CsTl2CuBr5 in I4/mcm by r2SCAN+rVV10 → mean atomic volume 31.6 Å3/atom
Ba2MgAg3 in Fmmm by r2SCAN → plasma frequency 3.85 eV, square root of the mean-square Fermi velocity 5.16 ×10⁵ m/s, bulk resistivity × electron mean free path 19.0 ×10⁻¹⁶ Ω m², lowest Drude plasma frequency 2.97 eV, max. plasma freq. 4.31 eV, ρ × λ (best axis) 15.7 ×10⁻¹⁶ Ω m²
LaPt3Ge in I4mm by r2SCAN → G-modulus 52.5 GPa, elastic modulus (E) 142 GPa, Poisson coefficient 0.35, D_calc 13.8 g/cm3, inverse volume compressibility 156 GPa, universal anisotropy index A^U 0.07
ZrAs in Fm-3m, no. 225 by r2SCAN → ⟨V_Bader⟩(Zr) 14.5 Å³, ⟨V_Bader⟩(As) 26.2 Å³